DFT results

bare TiN(100) versus amorphous SiO<sub>2</sub> with 4.1 OH per nm², initial uptake of MoCl5 after the inhibitor benzotriazole (100 Pa; a full layer wherever it stays), precursor gas at 10 Pa by transition-state theory on r2SCAN+rVV10 (no better than guessing on published processes) (remark: this method missed its lab check on sticking probabilities; first steps on ideal surfaces, not a film's selectivity; one patch of a glass that a learned potential made; the slab has a lower form; this approach missed its lab check on selectivity; uptake on SiO2 may be too low; uptake on TiN(100) may be too low) => log10(rate on TiN(100) / rate on SiO<sub>2</sub>) at 250 °C -35.0, log10(rate on TiN(100) / rate on SiO<sub>2</sub>) at 400 °C -27.5